Calculated properties

Task: estimate the HISS result for neutral Nb on the W site (Nb_W) (next to 3 S and 3 Te) in trigonal ordered NbWS₀.₅Te₃.₅ in P3m1, #156 (36 atoms/cell).
Answer: density of electronic states g(E) within roughly 0.4 eV on either side of the Fermi level 0.399 states/eV per atom

Q: What does r2SCAN meta-GGA give for Ni substituting for Fe (Ni_Fe) in rhombohedral ferric oxide in R3̄c, #167 (1 in every 16 substituted)?
A: The lattice parameter a is 4.994 angstrom, the unit cell dimension c is 13.65 angstrom, the average bond length at the dopant site (6 nearest neighbors) is 2.063 angstrom and the change in average atomic volume is 13.72 %.

Q: What does DFT (PBEsol) give for K substituting for Ba (K_Ba) (site 3 of 3) in orthorhombic Ba₅Pd₂Sn in Fmmm, #69 (1 in every 20 substituted) (remark: doubtful: the moment doesn't fit the electron count, so bands are partly filled on this k-mesh)?
A: The net spin magnetic moment per cell is 1.226 μ_B and the largest atomic spin magnetic moment is 0.029 μ_B.

Q: What does mBJ give for monoclinic ordered Ta₀.₂₅Nb₀.₇₅NO in Cm, #8 (remark: doubtful)?
A: The harmonic mean of the directional hole effective masses is 1.710 m0.

Task: estimate the MACE-MPA-0 (machine-learned potential) result for TaAu4 in I4/m.
Answer: VRH shear modulus G 36.10 GPa, VRH Young's modulus 101.2 GPa, elastic constant C11 216.6 GPa, elastic constant C12 147.3 GPa, elastic constant C13 154.2 GPa and elastic constant C33 201.6 GPa

Q: What does vdW-DF3-opt2 give for W substituting for Nb (W_Nb) (12-fold site) in tetragonal Nb₅As₄ in I4/m, #87 (1 in every 15 substituted)?
A: The density of electronic states g(E) within roughly 0.4 eV on either side of the Fermi level is 0.432 states/eV per atom.

Q: What does DFT (PBEsol) give for Pb substituting for Bi in NiBi2 in Pa-3 (1 in 16)?
A: The density of electronic states g(E) within roughly 0.4 eV on either side of the Fermi level is 0.559 states/eV per atom.

Task: estimate the r2SCAN meta-GGA result for the neutral Mo vacancy (V_Mo) (site 1 of 2) in orthorhombic NbMo₂ReS₈ in Pmm2, #25 (24 atoms/cell).
Answer: density of electronic states g(E) within roughly 0.4 eV on either side of the Fermi level 0.571 states/eV per atom

Q: What does r2SCAN meta-GGA give for the tetragonal Ni₆GeTe₂ (100) surface in I4mm, #107 (slab thickness = 3.7 Å)?
A: The density of electronic states g(E) within roughly 0.2 eV on either side of the Fermi level is 1.092 states/eV per atom.

Q: What does HSE06 hybrid DFT give for the hexagonal ZrFeSb (112̄0) surface in P6₃mc, #186 (slab thickness = 10.8 Å)?
A: The magnetic moment per atom is 0.69 μB/atom.

Task: estimate the HSE06 hybrid DFT result for the cubic Mg₆Si₂N (111) surface in Fm3̄m, #225 (slab thickness = 19.5 Å) (remark: doubtful: it includes the strain energy of another functional's geometry).
Answer: specific surface energy 0.73 J m⁻²

Q: What does GAM give for Ti substituting for Mn (Ti_Mn) in a sheet of MnAsSe₄ (25% Ti doping)?
A: The work function φ is 5.14 eV.

Task: estimate the BEEF-vdW result for the neutral Te vacancy (V_Te) (next to 3 Cd and 1 Mg) in orthorhombic ordered Mg₀.₂₅Cd₀.₇₅Se₀.₂₅Te₀.₇₅ in Amm2, #38 (32-atom cell, μ_i = μ_i(pure element)) (remark: doubtful: it includes the strain energy of another functional's geometry).
Answer: E_form 2.25 eV

Task: estimate the r2SCAN meta-GGA result for the hexagonal HfNb₂WN₄ (112̄0) surface in P6̄m2, #187 (slab thickness = 4.5 Å).
Answer: specific surface energy 2.24 J m⁻²

Task: estimate the MACE-MPA-0 (machine-learned potential) result for the (001) surface of Ni2AuGa in Pmma (12.3 Å film).
Answer: specific surface energy 1.46 J m⁻²

Task: estimate the HSE06 hybrid DFT result for trigonal Ca₂MgCu₂ in P3̄m1, #164.
Answer: density of electronic states g(E) within roughly 0.4 eV on either side of the Fermi level 0.577 states/eV per atom

Q: What does SOGGA give for monoclinic ordered Hf₀.₅Ti₀.₅V₅ in C2/m, #12?
A: The density of electronic states g(E) within roughly 0.4 eV on either side of the Fermi level is 1.611 states/eV per atom.

Q: What does r2SCAN meta-GGA give for Cr substituting for vanadium (Cr_V) in orthorhombic Ti₅VN₃ in Cmmm, #65 (1 in every 4 substituted) (remark: doubtful)?
A: The largest atomic spin magnetic moment is 1.937 μ_B.

Q: What does HSE06 hybrid DFT give for the (110) surface of LaSc5Zn4 in P4/mmm (9.4 Å film) (remark: doubtful: it includes the strain energy of another functional's geometry)?
A: The specific surface energy is 1.25 J m⁻².

Q: What does HSE12 give for the tetragonal La₂Rh₂In (100) surface in P4/mbm, #127 (slab thickness = 11.4 Å)?
A: The density of electronic states g(E) within roughly 0.2 eV on either side of the Fermi level is 0.430 states/eV per atom.

Q: What does HSE03 give for Bi substituting for Ge (Bi_Ge) in trigonal tantalum digermanide in P3₂12, #153 (1 in every 18 substituted)?
A: The density of electronic states g(E) within roughly 0.4 eV on either side of the Fermi level is 0.277 states/eV per atom.

As measured, bulk Mn2B (phase not stated) has a band gap of 0 eV (a metal, no gap).
Task: estimate the r2SCAN+rVV10 result for the orthorhombic dimanganese boride (010) surface in Fddd, #70 (slab thickness = 3.5 Å).
Answer: calculated band-gap energy 0.00 eV

Task: estimate the DFT-LDA result for the (001) surface of Ni8Al in I4/mmm (7.0 Å film).
Answer: density of electronic states g(E) within roughly 0.2 eV on either side of the Fermi level 1.705 states/eV per atom, spin polarisation near the Fermi level -59.21 % and largest atomic spin magnetic moment 0.475 μ_B

Task: estimate the PBEsol+DMFT result for tetragonal CoSnPb in P4/mbm, #127.
Answer: maximum dynamically screened moment of a d shell in the paramagnetic state 0.303 μ_B, max. d-shell μ_inst 1.431 μ_B and quasiparticle mass enhancement factor m*/m_b 1.501